{"compound": "Pb2MgNb2O10", "space_group": "P21", "system": "Mo on Nb's site", "method": "a hydrogen-like model (on r2SCAN's band mass)", "remark": "a hydrogen-like estimate", "EC − ED of the dopant [eV]": 0.01, "energy separation between the deepest defect level and the nearest band edge [eV]": 0.01}
{"compound": "Cd4Se3S", "space_group": "P-43m", "system": "Br on Se's site", "method": "a hydrogen-like model (on r2SCAN's band mass)", "remark": "a hydrogen-like estimate", "EC − ED of the dopant [eV]": 0.02, "energy separation between the deepest defect level and the nearest band edge [eV]": 0.02}
{"compound": "monoclinic GeSi11As", "space_group": "Cm", "system": "P_Si defect", "method": "a hydrogen-like model (on r2SCAN's band mass)", "remark": "a hydrogen-like estimate", "EC − ED of the dopant [eV]": 0.04, "energy separation between the deepest defect level and the nearest band edge [eV]": 0.04}
{"compound": "monoclinic GaZnGeN3", "space_group": "Cc", "system": "O_N defect", "method": "a hydrogen-like model (on r2SCAN+rVV10's band mass)", "remark": "a hydrogen-like estimate", "EC − ED of the dopant [eV]": 0.03, "energy separation between the deepest defect level and the nearest band edge [eV]": 0.03}